With DFT-r2SCAN, we obtain for AgNbO$_4$Pd (P2$_1$/m, no. 11) a D$_{calc}$ of 6.60 g/cm3, an E$_{hull}$ (compound itself excluded from the hull) of 104 meV/atom and a cohesive energy (E$_{coh}$) of 5.10 eV/atom.
With DFT-r2SCAN, we obtain for AsIrS$_3$ (Pnma, no. 62) a D$_{calc}$ of 5.38 g/cm3, an E$_{hull}$ (compound itself excluded from the hull) of 5 meV/atom and a cohesive energy (E$_{coh}$) of 4.19 eV/atom.
Calculations on As$_3$Hf$_4$Li (P$\bar{3}$1m, no. 162) with DFT-r2SCAN yield a D$_{calc}$ of 10.99 g/cm3, an E$_{hull}$ (compound itself excluded from the hull) of 177 meV/atom, a cohesive energy (E$_{coh}$) of 5.26 eV/atom and a density of states at the Fermi level of 0.65 per eV per atom.
With r2SCAN+U, we obtain for CoCuInO$_4$ (P1, no. 1) a D$_{calc}$ of 6.22 g/cm3 and a density of states at the Fermi level of 0.261 per eV per atom.
With DFT-r2SCAN, we obtain for AlIr$_3$Mn$_4$ (I$\bar{4}$m2, no. 119) a D$_{calc}$ of 12.37 g/cm3, an E$_{hull}$ (compound itself excluded from the hull) of 97 meV/atom, a cohesive energy (E$_{coh}$) of 5.21 eV/atom and a density of states at the Fermi level of 0.35 per eV per atom.
Calculations on tellurium(VI) oxide (Pm$\bar{3}$m, no. 221) (spin-restricted) with DFT-r2SCAN yield a D$_{calc}$ of 5.46 g/cm3, a cohesive energy (E$_{coh}$) of 3.44 eV/atom and a density of states at the Fermi level of 0.239 per eV per atom. As measured, TeO3 (R-3c) has a density of 5.07 g/cm³.
With DFT-r2SCAN, we obtain for LaMn$_2$Ni$_3$ (Cmmm, no. 65) a D$_{calc}$ of 7.50 g/cm3, an E$_{hull}$ (compound itself excluded from the hull) of 67 meV/atom, a cohesive energy (E$_{coh}$) of 4.27 eV/atom and a density of states at the Fermi level of 0.60 per eV per atom.
Calculations on CaMg5Bi3 (P-3m1) with DFT-r2SCAN yield a D$_{calc}$ of 5.06 g/cm3, an E$_{hull}$ (compound itself excluded from the hull) of 68 meV/atom, a cohesive energy (E$_{coh}$) of 2.36 eV/atom and a density of states at the Fermi level of 0.20 per eV per atom.
Calculations on VAs2O6 (P-31m) with r2SCAN+U yield a D$_{calc}$ of 5.38 g/cm3 and an E$_{hull}$ (compound itself excluded from the hull) of 65 meV/atom.
Calculations on Y3In5S12 (P2/c) with DFT-r2SCAN yield a D$_{calc}$ of 3.71 g/cm3, an E$_{hull}$ (compound itself excluded from the hull) of 126 meV/atom and a cohesive energy (E$_{coh}$) of 4.25 eV/atom.
With r2SCAN+rVV10, we obtain for AgAsCo (P2$_1$/c, no. 14) a D$_{calc}$ of 9.17 g/cm3, an E$_{hull}$ (compound itself excluded from the hull) of 55 meV/atom, a cohesive energy (E$_{coh}$) of 3.84 eV/atom and a density of states at the Fermi level of 0.33 per eV per atom.
With r2SCAN+rVV10, we obtain for GeSe$_5$V$_2$ (P2$_1$/m, no. 11) a D$_{calc}$ of 5.29 g/cm3, an E$_{hull}$ (compound itself excluded from the hull) of -1 meV/atom and a cohesive energy (E$_{coh}$) of 4.17 eV/atom.